Simulation summary

Compound	Space group	Functional	Calculated bandgap [eV]
Cs2NpIr3O12	R-3m	HSE06	0.00
Cr2Pd8As	Immm	r2SCAN	0.00
TlCdFe2Cl8	P1	HSE06	1.50
CsK2CrCl8	P2/m	HSE06	0.00
RbRu(HF2)F4	P1	HSE06	2.72
AgMgCrCl6	P-31c	HSE06	3.26
Na3OsBr8	C222	HSE06	0.34
MnSeO4·H2O	C2/c	HSE06	3.85